DFT-PBEsol run on monoclinic B1 C1 Ni2 (space group C2/m), 2/2 SL finished: Debye temperature from elastic constants = 555.3 K
PET-OMat-S (machine-learned potential) run on orthorhombic B2 Co1 Pd1 (space group Pmc2_1), 1/1 SL finished: Debye temperature from elastic constants = 488.1 K